DFT results

Q: What does optB86b-vdW give for PdY3Mg3Si2 (P-62m)?
A: The enthalpy of formation is -0.71 eV per atom.

Q: What does MACE-MPA-0 (machine-learned potential) give for SnAgY2 (Amm2)?
A: The enthalpy of formation is -0.55 eV per atom.